First-principles data

* Mo5S2Se6Te2 in P3m1, same cell size and shape as Hf5S2Se6Te2: rVV10 average distance from the Mo site to its first coordination shell 2.633 Å